Simulation summary

We ran DFT (PBE) on HfMoO5 (space group C2/m) (-1.6% uniaxial strain along [100]) and found that its ΔE vs. the undeformed cell is 2.011 meV per atom and its axial stress under uniaxial loading (tensile positive) is -2.655 GPa.

When Ba2NbO6Pb (space group Amm2, no. 38) is calculated with MACE-MPA-0 (machine-learned potential) (remark: without LO-TO splitting), the maximum zone-center phonon frequency (no LO-TO splitting) is 678 1/cm.

When Al2InN4Sc (space group Pm, no. 6) (+3.6% axial strain along [010] at fixed cross-section) is calculated with DFT (PBE), the avg. NN distance rNN is 1.974 Å, the minimum first-shell coordination distance d_min of N is 1.905 Å and the longest N–neighbour distance in the first coordination sphere is 2.214 Å.

When Ge2Ni2Pd3SiV (space group Pm, no. 6) is calculated with revTPSS, the near-Fermi-level density of states (DOS, window half-width ≈ 0.2 eV) is 0.608 states/eV per atom, the spin polarization ratio near the Fermi energy is -19.36 % and the maximum local spin moment is 1.203 Bohr magnetons.

We ran r2SCAN+D3(BJ)-ATM on In6PAs3Sb2 (space group Cm) and found that its E_f is -0.1 eV/atom.

When Ge3PbSe2Te2 (space group C2/m, no. 12) is calculated with MACE-MPA-0 (machine-learned potential), the bulk modulus B is 37 GPa.

We ran DFT (PBEsol) on a sheet of MoO6W (in-plane strain: -2%, biaxial) (remark: doubtful) and found that its vacuum work function is 8.4 eV.

When InSn (space group Cmme) is calculated with DFT (PBE), the cell volume per atom is 28 Å³/atom.